We ran PBE+SOC on white tin (elemental tin) (at 3 GPa) and found that its N(E) within ~0.2 eV of E$_{F}$ is 0.434 states/eV per atom and its mean Fermi speed is 13.12 10⁵ m/s.